Compound	Symmetry	System	Theory	Remark	Result
fluorine-passivated wurtzite ZnO(10-10) with 11.9 fluorine atoms per nm²	-	top Zn atom (originally bonded to 4 F and 1 O) carrying 1 C2H5 (the surface has 1 F fewer), in-plane supercell area: 1.34 nm2	r²SCAN+rVV10	the surface is metastable, as it has a lower form	Bader atomic charge of Zn 1.14 e; net Bader charge of all ligands -0.31 e; distance the Zn atom is displaced outwards 0.27 Å; minimum bond length of the Zn atom to the surface 1.96 Å; remaining back-bond count of the Zn atom to the surface 2
zinc-blende GeSi	F-43m	Zn on Si's site	r²SCAN	-	Bader charge of the Zn atom in charge state 0 0.21 e; Bader charge of the Zn atom in charge state -1 0.21 e; Bader charge of the Zn atom in charge state -2 0.22 e
fluorite calcium fluoride	-	point defect Zn_i	r²SCAN	-	Bader charge of the Zn atom in charge state +2 1.45 e; Bader charge of the Zn atom in charge state 0 0.20 e; Bader charge of the Zn atom in charge state -2 -1.00 e